Calculated properties

DFT-PBEsol predicts that GeSSe (space group Pc) has a formation energy of -0.28 eV/atom. DFT-PBE predicts that Y<sub>2</sub>Se<sub>2</sub>HI (space group Pmm2) (remark: doubtful: it includes the strain energy of another functional's geometry) has a formation energy of -1.49 eV/atom. optB88-vdW gives Fe<sub>5</sub>Co<sub>6</sub>Pt<sub>2</sub>Cu (space group P4mm) (remark: doubtful: it includes the strain energy of another functional's geometry) a formation energy of -0.01 eV/atom. revPBE gives BC<sub>2</sub>As (space group Pmm2) a formation energy of 0.63 eV/atom. PBE+D3(BJ) predicts that ReTe2 (space group Pnma) has a formation energy of 0.04 eV/atom. MACE-MPA-0 (machine-learned potential) gives BaNi<sub>2</sub>AsBi (space group I4mm) a formation energy of -0.46 eV/atom. r2SCAN+D3(BJ) predicts that TaTiS<sub>2</sub>Te<sub>2</sub> (space group P-6m2) has a formation energy of -0.91 eV/atom. DFT-PBEsol predicts that Li<sub>2</sub>Mg<sub>2</sub>CS (space group P4mm) has a formation energy of -0.30 eV/atom. MACE-MPA-0 (machine-learned potential) predicts that AuBi4 (space group P4/nbm) has a formation energy of 0.03 eV/atom. vdW-DF-cx predicts that Pb<sub>3</sub>NbPO<sub>8</sub> (space group R3m) (remark: doubtful: it includes the strain energy of another functional's geometry) has a formation energy of -1.97 eV/atom. DFT-PBE predicts that NbTiCSi (space group P4/mmm) has a formation energy of -0.17 eV/atom. DFT (r2SCAN) predicts that PtAs (space group P6<sub>3</sub>/mmc) (remark: doubtful: it includes the strain energy of another functional's geometry) has a formation energy of -0.27 eV/atom. DFT-PBEsol predicts that cubic BaBiNaO6Ti (space group F-43m, cubic) has a formation energy of -2.11 eV/atom. DFT (r2SCAN) predicts that SnSc<sub>2</sub>Te<sub>4</sub> (space group I-4m2) has a formation energy of -0.99 eV/atom. DFT-PBEsol predicts that TaPt3 (space group Pm-3m) has a formation energy of -0.55 eV/atom. PW91 gives PbAu<sub>2</sub>O<sub>4</sub> (space group I4<sub>1</sub>/a) a formation energy of -0.55 eV/atom.